Simulation summary

CO* on F-precovered Mo(110), 10.7 F nm⁻², 1.12 nm² cell by rev-vdW-DF2 (remark: the layer rearranges into a higher form than its reference, and a lower one may exist; the layer has a lower arrangement that the search missed) => minimum adsorbate–surface C–Mo distance 2.03 Å, r(C–O) within the adsorbate 1.16 Å